First-principles data

PbHfS3 (Pm-3m) by HSE (remark: doubtful) → direction-averaged hole mass m$_h$ (harmonic mean) 0.697 mₑ
rhombohedral ScBiS$_3$ (R3c, no. 161) by HSE (remark: doubtful: two programs disagree under PBEsol) → direction-averaged hole mass m$_h$ (harmonic mean) 0.949 mₑ
triclinic C$_{12}$H$_{12}$N$_2$Te$_2$ (P$\bar{1}$, no. 2) by r2SCAN+D3(BJ) → direction-averaged hole mass m$_h$ (harmonic mean) 1.282 mₑ
rhombohedral Ca$_2$BiI (R$\bar{3}$m, no. 166) by GGA-PBEsol → direction-averaged hole mass m$_h$ (harmonic mean) 0.340 mₑ, VRH shear modulus G 14.78 GPa, polycrystalline Young's modulus (Hill) 37.34 GPa, elastic constant C$_{11}$ 50.14 GPa, elastic constant C$_{12}$ 17.94 GPa
KAgZn2F6 (P4/mmm) by HSE (remark: doubtful) → direction-averaged hole mass m$_h$ (harmonic mean) 1.177 mₑ
rhombohedral Ga$_6$PAs$_5$ (R3, no. 146) by SCAN → direction-averaged hole mass m$_h$ (harmonic mean) 0.145 mₑ
monoclinic Na$_2$Sn$_2$O$_5$ (C2/m, no. 12) by LDA (remark: doubtful) → direction-averaged hole mass m$_h$ (harmonic mean) 3.076 mₑ
triclinic C$_9$H$_7$N$_3$OSe (P$\bar{1}$, no. 2) by HSE06+D3 (remark: doubtful) → direction-averaged hole mass m$_h$ (harmonic mean) 4.622 mₑ
MgCaSTe (Amm2) by GGA-PBEsol → direction-averaged hole mass m$_h$ (harmonic mean) 0.317 mₑ
rhombohedral BaBi$_2$HfO$_6$ (R3, no. 146) by LDA → direction-averaged hole mass m$_h$ (harmonic mean) 1.953 mₑ
hexagonal lanthanum(III) oxide, under +4.5% shear between [1$\bar{1}$00] and [0001] by optB88-vdW (remark: doubtful) → direction-averaged hole mass m$_h$ (harmonic mean) 1.622 mₑ
tetragonal LaLuAl$_2$O$_6$ (P4/mmm, no. 123), at 3 gigapascals by vdW-DF2 (remark: doubtful) → direction-averaged hole mass m$_h$ (harmonic mean) 0.954 mₑ